Within G0W0 from r2SCAN, Ni₃RhZr₄ (Pmm2) is found to have a G0W0 quasiparticle lifetime of electrons 2 eV above the Fermi level of 5.7 fs, an electron IMFP at 2 eV (G0W0) of 1.67 nm, an electron IMFP at 5 eV (G0W0) of 0.5 nm, a G0W0 hole lifetime at 2 eV of 7.0 fs and a hole λ_inel (2 eV, G₀W₀) of 0.9 nm.

Within G0W0 from r2SCAN, BNi₃ (Pnma) is found to have a G0W0 quasiparticle lifetime of electrons 2 eV above the Fermi level of 5.7 fs, an electron IMFP at 2 eV (G0W0) of 2.6 nm, an electron IMFP at 5 eV (G0W0) of 0.8 nm, a G0W0 hole lifetime at 2 eV of 1.6 fs and a hole λ_inel (2 eV, G₀W₀) of 0.2 nm.

Within G0W0 from r2SCAN, L10 PdZn (P4/mmm) is found to have a G0W0 quasiparticle lifetime of electrons 2 eV above the Fermi level of 11.5 fs, an electron IMFP at 2 eV (G0W0) of 16.5 nm, an electron IMFP at 5 eV (G0W0) of 3.6 nm, a G0W0 hole lifetime at 2 eV of 21.8 fs and a hole λ_inel (2 eV, G₀W₀) of 7.5 nm.

Within G0W0 from r2SCAN, ordered Ta₀.₅Nb₀.₅C (R3̄m) is found to have a G0W0 quasiparticle lifetime of electrons 2 eV above the Fermi level of 8.5 fs, an electron IMFP at 2 eV (G0W0) of 5.8 nm, an electron IMFP at 5 eV (G0W0) of 1.6 nm, a G0W0 hole lifetime at 2 eV of 12.9 fs and a hole λ_inel (2 eV, G₀W₀) of 7.7 nm.

Within G0W0 from r2SCAN, Zr3TaC4 (R-3m) is found to have a G0W0 quasiparticle lifetime of electrons 2 eV above the Fermi level of 11.9 fs, an electron IMFP at 2 eV (G0W0) of 8.4 nm, an electron IMFP at 5 eV (G0W0) of 1.4 nm, a G0W0 hole lifetime at 2 eV of 16.4 fs and a hole λ_inel (2 eV, G₀W₀) of 8.3 nm.

Within G0W0 from r2SCAN, In₃S₂Te₂ (C2/m) is found to have a G0W0 quasiparticle lifetime of electrons 2 eV above the Fermi level of 4.4 fs, an electron IMFP at 2 eV (G0W0) of 2.1 nm, an electron IMFP at 5 eV (G0W0) of 1.3 nm, a G0W0 hole lifetime at 2 eV of 7.2 fs and a hole λ_inel (2 eV, G₀W₀) of 2.87 nm.

B₂IrMo₂ (Pnnm) was studied in G0W0 from r2SCAN, where its G0W0 quasiparticle lifetime of electrons 2 eV above the Fermi level equals 6.0 fs, its electron IMFP at 2 eV (G0W0) equals 1.4 nm, its electron IMFP at 5 eV (G0W0) equals 0.6 nm, its G0W0 hole lifetime at 2 eV equals 7.0 fs and its hole λ_inel (2 eV, G₀W₀) equals 1.9 nm.

HfN₂Th (R3̄m) was studied in G0W0 from r2SCAN, where its G0W0 quasiparticle lifetime of electrons 2 eV above the Fermi level equals 8.2 fs, its electron IMFP at 2 eV (G0W0) equals 4.5 nm, its electron IMFP at 5 eV (G0W0) equals 0.7 nm, its G0W0 hole lifetime at 2 eV equals 4.3 fs and its hole λ_inel (2 eV, G₀W₀) equals 3.0 nm.

SiVZr (P4/nmm) was studied in G0W0 from r2SCAN, where its G0W0 quasiparticle lifetime of electrons 2 eV above the Fermi level equals 6.9 fs, its electron IMFP at 2 eV (G0W0) equals 1.7 nm, its electron IMFP at 5 eV (G0W0) equals 0.5 nm, its G0W0 hole lifetime at 2 eV equals 6.0 fs and its hole λ_inel (2 eV, G₀W₀) equals 1.42 nm.

Within G0W0 from r2SCAN, PtTeY₄ (Pnma) is found to have a G0W0 quasiparticle lifetime of electrons 2 eV above the Fermi level of 3.33 fs, an electron IMFP at 2 eV (G0W0) of 0.6 nm, an electron IMFP at 5 eV (G0W0) of 0.2 nm, a G0W0 hole lifetime at 2 eV of 1.9 fs and a hole λ_inel (2 eV, G₀W₀) of 0.7 nm.

Within G0W0 from r2SCAN, Mg₃Rh₄Sb (R3̄m) is found to have a G0W0 quasiparticle lifetime of electrons 2 eV above the Fermi level of 8.1 fs, an electron IMFP at 2 eV (G0W0) of 7.0 nm, an electron IMFP at 5 eV (G0W0) of 1.3 nm, a G0W0 hole lifetime at 2 eV of 6.8 fs and a hole λ_inel (2 eV, G₀W₀) of 1.3 nm.

AuNb₂Se₆ (C2/m) was studied in G0W0 from r2SCAN, where its G0W0 quasiparticle lifetime of electrons 2 eV above the Fermi level equals 4.8 fs, its electron IMFP at 2 eV (G0W0) equals 0.9 nm, its electron IMFP at 5 eV (G0W0) equals 0.6 nm, its G0W0 hole lifetime at 2 eV equals 7.0 fs and its hole λ_inel (2 eV, G₀W₀) equals 1.7 nm.

Within G0W0 from r2SCAN, Co₃GaGe₂ (P6/mmm) is found to have a G0W0 quasiparticle lifetime of electrons 2 eV above the Fermi level of 6.0 fs, an electron IMFP at 2 eV (G0W0) of 3.5 nm, an electron IMFP at 5 eV (G0W0) of 1.5 nm, a G0W0 hole lifetime at 2 eV of 3.2 fs and a hole λ_inel (2 eV, G₀W₀) of 0.5 nm.

HfN₄Y₃ (Pm3̄m) was studied in G0W0 from r2SCAN, where its G0W0 quasiparticle lifetime of electrons 2 eV above the Fermi level equals 5.0 fs, its electron IMFP at 2 eV (G0W0) equals 3.6 nm and its electron IMFP at 5 eV (G0W0) equals 1.2 nm.

Al₄Co (Cmmm) was studied in G0W0 from r2SCAN, where its G0W0 quasiparticle lifetime of electrons 2 eV above the Fermi level equals 11.4 fs, its electron IMFP at 2 eV (G0W0) equals 10.0 nm, its electron IMFP at 5 eV (G0W0) equals 2.7 nm, its G0W0 hole lifetime at 2 eV equals 8.5 fs and its hole λ_inel (2 eV, G₀W₀) equals 2.0 nm.

C₂Hf₃O (Immm) (start: r²SCAN) was studied in G0W0 from r2SCAN, where its G0W0 quasiparticle lifetime of electrons 2 eV above the Fermi level equals 9.5 fs, its electron IMFP at 2 eV (G0W0) equals 5.8 nm, its G0W0 hole lifetime at 2 eV equals 13.4 fs, its hole λ_inel (2 eV, G₀W₀) equals 7.2 nm and its electron IMFP at 5 eV (G0W0) equals 0.9 nm.

AgSb₂Y (P4/nmm) was studied in G0W0 from r2SCAN, where its G0W0 quasiparticle lifetime of electrons 2 eV above the Fermi level equals 22.3 fs, its electron IMFP at 2 eV (G0W0) equals 10.8 nm, its electron IMFP at 5 eV (G0W0) equals 1.4 nm, its G0W0 hole lifetime at 2 eV equals 7.4 fs and its hole λ_inel (2 eV, G₀W₀) equals 4.3 nm.

Within G0W0 from r2SCAN, Nb₄Sb₂Ta (I4/mmm) (start: r²SCAN) is found to have a G0W0 quasiparticle lifetime of electrons 2 eV above the Fermi level of 9.4 fs, an electron IMFP at 2 eV (G0W0) of 3.3 nm, a G0W0 hole lifetime at 2 eV of 4.1 fs, a hole λ_inel (2 eV, G₀W₀) of 1.0 nm and an electron IMFP at 5 eV (G0W0) of 0.82 nm.

Sc₃Se₄ (R3̄m) (start: r²SCAN) was studied in G0W0 from r2SCAN, where its G0W0 quasiparticle lifetime of electrons 2 eV above the Fermi level equals 1.9 fs, its electron IMFP at 2 eV (G0W0) equals 0.3 nm, its G0W0 hole lifetime at 2 eV equals 14.8 fs, its hole λ_inel (2 eV, G₀W₀) equals 2.7 nm and its electron IMFP at 5 eV (G0W0) equals 0.7 nm.

NSc₂Zn (Cmcm) was studied in G0W0 from r2SCAN, where its G0W0 quasiparticle lifetime of electrons 2 eV above the Fermi level equals 3.7 fs, its electron IMFP at 2 eV (G0W0) equals 1.0 nm, its electron IMFP at 5 eV (G0W0) equals 0.2 nm, its G0W0 hole lifetime at 2 eV equals 2.4 fs and its hole λ_inel (2 eV, G₀W₀) equals 1.16 nm.

Within G0W0 from r2SCAN, Ca3Au (Pm-3m) (start: r²SCAN) is found to have a G0W0 quasiparticle lifetime of electrons 2 eV above the Fermi level of 3.4 fs, an electron IMFP at 2 eV (G0W0) of 0.8 nm, a G0W0 hole lifetime at 2 eV of 1.5 fs, a hole λ_inel (2 eV, G₀W₀) of 0.6 nm and an electron IMFP at 5 eV (G0W0) of 0.2 nm.

AlSc₂Si (Amm2) was studied in G0W0 from r2SCAN, where its G0W0 quasiparticle lifetime of electrons 2 eV above the Fermi level equals 4.3 fs, its electron IMFP at 2 eV (G0W0) equals 1.5 nm, its electron IMFP at 5 eV (G0W0) equals 0.4 nm, its G0W0 hole lifetime at 2 eV equals 3.7 fs and its hole λ_inel (2 eV, G₀W₀) equals 1.6 nm.

211 MAX phase AlCV₂ was studied in G0W0 from r2SCAN, where its G0W0 quasiparticle lifetime of electrons 2 eV above the Fermi level equals 3.6 fs, its electron IMFP at 2 eV (G0W0) equals 0.84 nm, its electron IMFP at 5 eV (G0W0) equals 0.5 nm, its G0W0 hole lifetime at 2 eV equals 5.9 fs and its hole λ_inel (2 eV, G₀W₀) equals 1.5 nm.

N₄SiTa₃ (Pm3̄m) was studied in G0W0 from r2SCAN, where its G0W0 quasiparticle lifetime of electrons 2 eV above the Fermi level equals 3.9 fs, its electron IMFP at 2 eV (G0W0) equals 1.9 nm, its electron IMFP at 5 eV (G0W0) equals 1.22 nm, its G0W0 hole lifetime at 2 eV equals 5.9 fs and its hole λ_inel (2 eV, G₀W₀) equals 5.8 nm.